We ran optB88-vdW//rev-vdW-DF2 on the conversion of surface-bound Me-amd and HCOOH into surface-bound HMe-amd and HCOO on ruthenium (101̄5) (HMe-amd: N,N'-dimethylacetamidine, Me-amd: N,N'-dimethylacetamidinate) (remark: not checked against measurements) and found that its reaction energy (each species adsorbed separately) is -0.86 eV.

When the reaction CH3C(CH2)(CH3)N* → CH3C(CH3)N* + CH2* on W(110) is calculated with rev-vdW-DF2 (remark: not checked against measurements), the reaction energy (each species adsorbed separately) is -0.38 eV.

We ran HSE06-D3(BJ)//r2SCAN+rVV10 on the reaction SiMe3(NMe2) → SiC4H12N* + CH3* (SiMe3(NMe2) = (dimethylamino)trimethylsilane) on bare amorphous Al2O3 (1.11 nm² cell) (remark: not checked against measurements; one patch of a glass that a learned potential made) and found that its reaction energy (from the separated reactants to the adsorbed products) is -2.64 eV.

We ran r2SCAN+rVV10 on the reaction CF3C2H4SH → C3H4F3S* + H* (by S-H scission, on the surface's metal atoms) on bare TiN(100) (1.16 nm² cell) (remark: not checked against measurements) and found that its reaction energy (from the separated reactants to the adsorbed products) is -1.43 eV.

When the reaction OH* + aniline → NHPh* + H2O on amorphous Si₂N₂O (1.7 NH₂/nm², 3.4 OH/nm², 3.4 NH/nm²) (1.18 nm² of surface per supercell) is calculated with rev-vdW-DF2//r2SCAN+rVV10 (remark: not checked against measurements; its edge-sharing tetrahedra may be unusually reactive; one patch of a glass that a learned potential made; the slab has a lower form), the reaction energy (from the separated reactants to the adsorbed products) is -0.32 eV, the reaction energy (from the separated reactants to the separated products) is 0.13 eV and the desorption energy of the gaseous product is 0.46 eV.

When the reaction PH2* → PH* + H* (decomposition of an adsorbed fragment; the group's H moves to a surface Si atom that is two bonds from its site, and its P atom bonds to a surface Si atom that is two bonds from its site) at the two atoms of one dimer (Si-PH2 and Si-H) on otherwise clean Si(001)-2×1, strained by −1.5% in its plane (2.29 nm² cell) is calculated with HSE06-D3(BJ)//r2SCAN+rVV10 (remark: not checked against measurements; a bare dimer is flat rather than buckled in some state), the reaction energy is -0.26 eV and the reaction energy (to the product, at the best site found) is -0.60 eV.

When the reaction O-[C4H12NSi]* + Hf(MeCp)2Me(OMe) → O-Hf(MeCp)2(OMe)* + [C4H12NSi]Me (Hf(MeCp)2Me(OMe) = methoxo(methyl)bis(methylcyclopentadienyl)hafnium) at a full inhibitor layer of bis(dimethylamino)dimethylsilane (bound by SiMe2(NMe2)2 + H* → SiC4H12N* + C2H7N; 2.1 per nm²) on amorphous SiO₂ with 4.1 OH/nm² (1.45 nm² of surface per supercell) is calculated with r2SCAN+rVV10 (remark: not checked against measurements; one patch of a glass that a learned potential made; the slab has a lower form), the reaction energy (from the separated reactants to the adsorbed products) is -0.21 eV and the reaction energy (from the separated reactants to the separated products) is -0.26 eV.

We ran optB88-vdW//rev-vdW-DF2 on the reaction PF* → F* + P* on Co(0001) (remark: not checked against measurements) and found that its reaction energy (each species adsorbed separately) is -0.20 eV.

When the reaction CH2NH* → CH2* + NH* on Si-terminated C54-TiSi2(111) is calculated with RPBE//rev-vdW-DF2 (remark: not checked against measurements), the reaction energy (each species adsorbed separately) is -0.12 eV.

When the splitting of surface-bound SiCH₃ into surface-bound CH₃ and one silicon adatom on the cobalt/silicon-terminated (100) face of CoSi is calculated with rev-vdW-DF2 (remark: not checked against measurements), the reaction energy (each species adsorbed separately) is 0.19 eV.

We ran optB88-vdW//rev-vdW-DF2 on the reaction SiI3OCH3* → SiI2OCH3* + I* on Si-terminated TaSi2(10-12) (remark: not checked against measurements; the surface itself rearranges) and found that its reaction energy (each species adsorbed separately) is -1.68 eV.

We ran rev-vdW-DF2//r2SCAN+rVV10 on the reaction O-H* + Ru(EtCp)2 → O-Ru(EtCp)* + EtCpH (Ru(EtCp)2 = bis(ethylcyclopentadienyl)ruthenium) at a full inhibitor layer of aniline (bound by aniline + OH* → C6H6N* + H2O; 2.3 per nm²), less one molecule per cell, on hydroxylated monoclinic ZrO₂(1̄11) with 4.5 bridging OH nm⁻² (1.33 nm² of surface per supercell) (remark: not checked against measurements) and found that its reaction energy (from the separated reactants to the adsorbed products) is 0.68 eV.

We ran r2SCAN+rVV10//rev-vdW-DF2 on the reaction Ni(CH3CH(CH2)CH3)(tmeda)Cl* → Ni(tmeda)Cl* + CH3CH(CH2)CH3* on Al/Ni-terminated NiAl(110) (tmeda: tetramethylethylenediamine) (remark: this method puts whole depositions too far uphill) and found that its reaction energy (each species adsorbed separately) is -0.87 eV.

When the reaction Ir(hfac)* → Ir* + hfac* on Ir(111) (hfac: hexafluoroacetylacetonate) is calculated with RPBE//rev-vdW-DF2 (remark: this method puts whole depositions too far uphill), the reaction energy (each species adsorbed separately) is 1.91 eV.

We ran rev-vdW-DF2//r2SCAN+rVV10 on the reaction [C2H3O2]* + MoCl5 → Cl* + [C2H3O2]MoCl4 at a full inhibitor layer of acetic acid (bound by AcOH + NH2* → C2H3O2* + NH3; 4.3 per nm²) on amorphous Si3N4 with 4.3 NH2 and 4.3 NH per nm² (1.16 nm² cell) (remark: not checked against measurements; its edge-sharing tetrahedra may be unusually reactive; one patch of a glass that a learned potential made; the slab has a lower form) and found that its reaction energy (from the separated reactants to the adsorbed products) is -0.29 eV and its reaction energy (from the separated reactants to the separated products) is -0.04 eV.

When SiH₂OC(CH₃)(CHC(CH₃)(O))* → acac* + SiH₂* on Rh(211) (acac: acetylacetonate) is calculated with optB88-vdW//rev-vdW-DF2 (remark: not checked against measurements), the reaction energy (each species adsorbed separately) is 0.02 eV.